Formula, System, Theory, Remark, Result
gas-phase reaction AlH3(NMe3) + NH3 → AlH2(NH2)(NMe3) + H2, -, ωB97M(2)//PBE0-D3(BJ), not checked against measurements; the barrier from the reactants' complex may be much higher, single-step enthalpy of the transition state relative to separated reactants at 298 K 77.0 kJ/mol
amorphous SiO2 on amorphous InGaZnO4 (model 2), Zn atom (bonded to 5 O at 1.96 to 2.21 Å; 5.1 Å into the amorphous InGaZnO4 from the interface) in a stack, HSE06 ΔSCF, atoms' shifts narrowly missed their lab check; one small model of the interface, Zn 2p XPS peak shift towards higher binding energy from the average position inside the amorphous InGaZnO₄ -0.19 eV
CCCC(ads) → 2 C2(ads) on NiSi₂(111) with Si termination, -, harmonic transition-state theory on r2SCAN+rVV10//rev-vdW-DF2, the same calculation in rev-vdW-DF2 missed its lab check on barriers; the surface itself rearranges, "200 °C forward rate constant, log10(k/s⁻¹) 5.8; 300 °C forward rate constant, log10(k/s⁻¹) 7.1; 400 °C forward rate constant, log10(k/s⁻¹) 8.1; log10 of the reverse rate constant in s⁻¹ at 300 °C, per site at unit coverages 6.6"
isolated neutral Cd–Hg diatomic system, "lowest electronic state found, relative to the separate atoms", scalar-relativistic PBE0, not checked against measurements, interatomic potential at 1.5 Å 41.23 eV; interatomic potential at 1.6 Å 27.32 eV; interatomic potential at 1.8 Å 12.03 eV; interatomic potential at 2 Å 5.326 eV; interatomic potential at 2.2 Å 2.356 eV; interatomic potential at 2.4 Å 1.026 eV
the gas-phase oxidative addition Ru(CO)4 + Si2H6 → Ru(SiH3)2(CO)4, -, transition-state theory with Eckart tunneling on r2SCAN-D4//ωB97X-D3(BJ), "the same calculation in ωB97M-V missed its lab check on rates; overstated, as the saddle lies below the reactants; may be far slower at low pressure", log10 of the high-pressure-limit rate constant (cm³ molecule⁻¹ s⁻¹) at 100 °C -12.9; log10 of the high-pressure-limit rate constant (cm³ molecule⁻¹ s⁻¹) at 200 °C -13.4; log10 of the high-pressure-limit rate constant (cm³ molecule⁻¹ s⁻¹) at 300 °C -13.7; log10 of the high-pressure-limit rate constant (cm³ molecule⁻¹ s⁻¹) at 400 °C -13.8
amorphous InZnO_x (In/Zn = 1/3), "O atom (bonded to 4 In at 2.12 to 2.63 Å), defect-free, quenched sample 3", LAK on r2SCAN geometries, "such values missed their lab check; a learned potential made the glass; the sign means little, as η is near 1", oxygen-17 quadrupolar coupling C_Q 3.10 MHz
"1,2,4-triazole adsorbed on Si(100)-(2×1), with one H on each dimer atom", "coverage 0.85 per nm², intact", ωB97M-V//r2SCAN+rVV10, not checked against measurements, "adsorption energy, defined as E(adsorbate/surface) − E(surface) − E(free adsorbate) -0.34 eV"
adsorbed HCO on Mo(110) with preadsorbed Br at 5.3 atoms/nm², 1.12 nm² cell, rev-vdW-DF2, "the layer rearranges into a higher form than its reference, and a lower one may exist", shortest adsorbate-to-substrate C–Mo bond distance 2.17 Å; shortest adsorbate-to-substrate O–Mo bond distance 2.11 Å; length of the C–H bond in the adsorbed state 1.10 Å; length of the C–O bond in the adsorbed state 1.41 Å
a single Mo adatom on Cu(100) with In in a quarter of its top layer, -, transition-state theory on PBEsol with r2SCAN+rVV10's prefactor, "not checked against measurements; the adatom is metastable, as it's lower once it enters or rearranges the surface; the adatom is partly embedded, or the surface buckles under it; functionals disagree on its spin; the added element's arrangement is assumed", hopping rate per path in the easiest direction at 25 °C 7300 s⁻¹; hopping rate per path in the easiest direction at 100 °C 370000 s⁻¹; hopping rate per path in the easiest direction at 250 °C 3.2e+07 s⁻¹; hopping rate per path in the easiest direction at 400 °C 3.8e+08 s⁻¹
the gas-phase silylation MoHCp(CO)3 + SiH4 → Mo(SiH3)Cp(CO)3 + H2, -, PBE0-D3(BJ)//ωB97X-D3(BJ), not checked against measurements, Δ_rH(298 K) -34.8 kJ/mol
amorphous In-Ga-Zn oxide (In:Ga:Zn = 3:2:1), "O atom (neighbours In at 2.05 Å (which has 5 O), In at 2.11 Å (4 O), In at 2.16 Å (5 O), Zn at 2.42 Å (4 O); 2.49 Å from the defect) at an O vacancy holding one H (charge 0; as H on metal; the missing O was bonded to 1 In, 1 Ga and 1 Zn; nearest metals Zn at 1.9 Å, Ga at 1.9 Å, In at 2.2 Å, Ga at 3.3 Å and Ga at 3.8 Å)", LAK on r2SCAN geometries, a learned potential made the glass; this form is never the stable one in HSE06, s contribution to the local spin moment in the PAW sphere 0.007 electrons; p-orbital spin population in the atom's PAW sphere 0.073 electrons
amorphous InGaZnO4, "In atom (bonded to 5 O; to 6 O without the defect; 2.27 Å from the defect) at an O vacancy (charge 0; the missing O was bonded to 3 In and 1 Ga; nearest metals In at 1.7 Å, In at 2.2 Å, Ga at 2.2 Å, In at 2.3 Å and Ga at 3.5 Å)", r2SCAN, "such values missed their lab check, which had only other elements; a learned potential made the glass; it may ionize in a larger cell", C_Q (e²qQ/h) of ¹¹⁵In -154 MHz; asymmetry parameter η of the electric field gradient tensor 0.14
gaseous HfF2Cl⁺, "singlet, cation of: chlorodifluorohafnium", ωB97X-D3(BJ), -, "vibrational wavenumber in the harmonic approximation (mode 1 out of 6, lowest first) 107 cm⁻¹; vibrational wavenumber in the harmonic approximation (mode 2 out of 6, lowest first) 140 cm⁻¹; vibrational wavenumber in the harmonic approximation (mode 3 out of 6, lowest first) 175 cm⁻¹; vibrational wavenumber in the harmonic approximation (mode 4 out of 6, lowest first) 457 cm⁻¹; vibrational wavenumber in the harmonic approximation (mode 5 out of 6, lowest first) 724 cm⁻¹; vibrational wavenumber in the harmonic approximation (mode 6 out of 6, lowest first) 740 cm⁻¹"
dissociative electron capture by CaBr to give Ca + Br⁻ in the gas phase, -, B2GP-PLYP-D3(BJ)//ωB97X-D3(BJ), not checked against measurements, thermochemical threshold at 0 K 0.32 eV
isolated neutral Tc–Rh diatomic system, "lowest electronic state found, classical scattering by the repulsive part of the potential, by centre-of-mass energy", scalar-relativistic LDA, not checked against measurements, cross section for momentum transfer at an energy of 100 eV 4.40 Å²; cross section for momentum transfer at an energy of 300 eV 2.99 Å²; cross section for momentum transfer at an energy of 1000 eV 1.78 Å²; cross section for momentum transfer at an energy of 3000 eV 0.965 Å²
cubic O₃Sc₂, "complex formed by an interstitial H atom and an interstitial H atom (Hᵢ–Hᵢ), in its lowest form at each charge", HSE06, the pair may not be bound; not checked against measurements, "thermodynamic transition level ε(+2/0) relative to the valence band maximum at a hydrostatic volumetric strain of -1.5% 3.441 eV; thermodynamic transition level ε(+2/0) relative to the valence band maximum at a hydrostatic volumetric strain of +1.5% 3.467 eV; defect level (+2/0) above E_v with -2% biaxial strain in the (001) plane, in the energetically preferred orientation 3.385 eV; defect level (+2/0) above E_v with +2% biaxial strain in the (001) plane, in the energetically preferred orientation 3.414 eV; Fermi level above E_V at which the stable charge state changes between +2 and 0, for the lowest-energy defect orientation at -1% strain under uniaxial stress along [110] 3.429 eV; Fermi level above E_V at which the stable charge state changes between +2 and 0, for the lowest-energy defect orientation at +1% strain under uniaxial stress along [110] 3.449 eV"